Computed values

Within MS-B86bl, an atomically thin sheet of ordered ZrSe0.5Te1.5 [P-3m1] (2 layers thick) is found to have a calculated band gap of 0.00 eV.
Within WC, a (001)-oriented surface of ordered PbS0.25Se0.75 [P2_1/m] (12.1 Å thin film) is found to have a calculated band gap of 1.07 eV.